{"formula": "PbNi", "sg": "P4/nmm", "xc": "DFT-r2SCAN", "shear modulus μ [GPa]": 19, "modulus of elasticity in tension [GPa]": 51}
{"formula": "MoCu2O4", "sg": "P4/nbm", "xc": "DFT-r2SCAN", "shear modulus μ [GPa]": 17, "modulus of elasticity in tension [GPa]": 48}
{"formula": "Mn2Se4O13", "sg": "P-3", "xc": "r2SCAN+U+rVV10", "shear modulus μ [GPa]": 38, "modulus of elasticity in tension [GPa]": 91}
{"formula": "Co6GeSi", "sg": "P4/mmm", "xc": "DFT-r2SCAN", "shear modulus μ [GPa]": 93, "modulus of elasticity in tension [GPa]": 244}
{"formula": "Nb3LaO6", "sg": "P63/mcm", "xc": "DFT-r2SCAN", "shear modulus μ [GPa]": 92, "modulus of elasticity in tension [GPa]": 233}
{"formula": "PdAsP", "sg": "P213", "xc": "DFT-r2SCAN", "shear modulus μ [GPa]": 81, "modulus of elasticity in tension [GPa]": 202}
{"formula": "ZrTa2", "sg": "P-3m1", "xc": "DFT-r2SCAN", "shear modulus μ [GPa]": 33, "modulus of elasticity in tension [GPa]": 92}
{"formula": "GeTa2O6", "sg": "P-1", "xc": "r2SCAN+rVV10", "shear modulus μ [GPa]": 74, "modulus of elasticity in tension [GPa]": 188}
{"formula": "Zn4Sb2Te3", "sg": "P2221", "xc": "r2SCAN+rVV10", "shear modulus μ [GPa]": 23, "modulus of elasticity in tension [GPa]": 59}
{"formula": "Al4Co3Li2", "sg": "I4/mmm", "xc": "DFT-r2SCAN", "shear modulus μ [GPa]": 61, "modulus of elasticity in tension [GPa]": 138}
{"formula": "NbSc4C4I", "sg": "R-3m", "xc": "DFT-r2SCAN", "shear modulus μ [GPa]": 93, "modulus of elasticity in tension [GPa]": 228}
{"formula": "Rh2Ni2As5", "sg": "P-6m2", "xc": "DFT-r2SCAN", "shear modulus μ [GPa]": 45, "modulus of elasticity in tension [GPa]": 123}
{"formula": "PdNi3", "sg": "P4/nmm", "xc": "DFT-r2SCAN", "shear modulus μ [GPa]": 85, "modulus of elasticity in tension [GPa]": 224}
{"formula": "MnPbO4", "sg": "Pbcn", "xc": "r2SCAN+U", "shear modulus μ [GPa]": 82, "modulus of elasticity in tension [GPa]": 212}
{"formula": "L12 Ni3Ge", "xc": "r2SCAN+rVV10", "shear modulus μ [GPa]": 102, "modulus of elasticity in tension [GPa]": 267}
{"formula": "Zn2Cd2TeSe3", "sg": "C2", "xc": "r2SCAN+rVV10", "shear modulus μ [GPa]": 20, "modulus of elasticity in tension [GPa]": 54}
{"formula": "Ba2Sr3O(O2)4", "sg": "C2", "xc": "DFT-r2SCAN", "shear modulus μ [GPa]": 37, "modulus of elasticity in tension [GPa]": 96}
{"formula": "Ga3ZnHgAs3Se2", "sg": "Pmn21", "xc": "r2SCAN+rVV10", "shear modulus μ [GPa]": 34, "modulus of elasticity in tension [GPa]": 88}
{"formula": "B20 CoSi", "xc": "DFT-r2SCAN", "shear modulus μ [GPa]": 133, "modulus of elasticity in tension [GPa]": 337}
{"formula": "Ga2BeSiAs4", "sg": "I-4", "xc": "DFT-r2SCAN", "shear modulus μ [GPa]": 55, "modulus of elasticity in tension [GPa]": 134}
{"formula": "AlAg2BO4", "sg": "I-4", "xc": "DFT-r2SCAN", "shear modulus μ [GPa]": 46, "modulus of elasticity in tension [GPa]": 127}
{"formula": "WY2O6", "sg": "P321", "xc": "DFT-r2SCAN", "shear modulus μ [GPa]": 31.8, "modulus of elasticity in tension [GPa]": 86.4}
{"formula": "ZnMgSiO4", "sg": "Pnma", "xc": "DFT-r2SCAN", "shear modulus μ [GPa]": 72, "modulus of elasticity in tension [GPa]": 183}
{"formula": "RuNb11Si24", "sg": "C2", "xc": "DFT-r2SCAN", "shear modulus μ [GPa]": 121, "modulus of elasticity in tension [GPa]": 295}